| crystal | space group | functional | calculated band gap [eV] |
|---|---|---|---|
| Al2 Ga1 P1 Sb2 | Imm2 | HSE | 1.12 |